First-principles data

Crystal; Case; Theory; Remark; Result
aqueous cleavage of the Si-N bond of SiF3-NHSiH3 (a cluster model of silicon nitride) by acetic acid; with 3 extra explicit water molecules and 1 M etchant, via an associative route; r²SCAN-D4/SMD//B3LYP-D4; this method missed its lab check; "Gibbs energy change ΔG for forming the prereaction complex from the separated reactants at 25 °C 20.9 kJ mol⁻¹; relative Gibbs energy of intermediate 1 (adduct, 25 °C, separated reactants = 0) 5.9 kJ mol⁻¹; G_rel of intermediate 2 (adduct, 25 °C, reference: reactants at infinite separation) 8.9 kJ mol⁻¹; G_rel of the 3rd intermediate (adduct, T = 25 °C, zero at isolated reactants) -14.7 kJ mol⁻¹; Gibbs free energy of TS4 (Si–O bond formation) relative to the separated reactants at 25 °C 7.5 kJ mol⁻¹; free energy ΔG of the fourth reaction intermediate referenced to infinitely separated reactants (adduct, 25 °C) -10.7 kJ mol⁻¹"
gallium(III) arsenide (GaAs); strontium dopant on a gallium site, q = -1, Sr displaced from the lattice site after relaxation; HSE06; from a small supercell, whose images affect the defect strongly; "strontium–arsenic separation (3 closest As atoms neighbouring Sr or its initial position) 2.88 Å; Sr–As stretching force constant for the 3 nearest As atoms among the neighbors of Sr and of its initial site 5.1 eV/Å²; distance r(Sr–As) to the 4th nearest As (counting atoms neighbouring Sr or its site before relaxation) 2.90 Å; stretching constant k(Sr–As) for the 4th nearest As among atoms neighboring Sr or its starting site 5.3 eV/Å²"
amorphous Al2O3 with 7.2 OH/nm²; "reaction C3H9Si* + H2 → C3H10Si + H* at a full inhibitor layer of hexamethyldisilazane (bound by SiMe3(NHSiMe3) + H* → SiC3H9* + SiC3H11N; 2.7 per nm²), A = 1.11 nm², P = 10 Pa"; transition-state theory on HSE06-D3(BJ)//r²SCAN+rVV10; "r2SCAN+rVV10 missed its lab check on layers' densities and losses; one patch of a glass that a learned potential made; the slab has a lower form; with estimated vibrations"; log10 of the rate constant from the adsorbed state in s⁻¹ at 250 °C -10.8
amorphous InGaZnO4 (cooled at 3 K/ps); "In atom (bonded to 6 O; 3.90 Å from the defect) at an O vacancy holding one H (charge +1; as H on metal; the missing O was bonded to 1 In, 1 Ga and 2 Zn; nearest metals Zn at 1.7 Å, Zn at 1.8 Å, Ga at 2.1 Å, In at 3.0 Å and Zn at 3.2 Å)"; r2SCAN; "such values missed their lab check, which had only other elements; a learned potential made the glass; includes a lasting rearrangement of the glass"; "nuclear quadrupole interaction constant C_Q(¹¹⁵In) -215 MHz; EFG tensor asymmetry 0.58"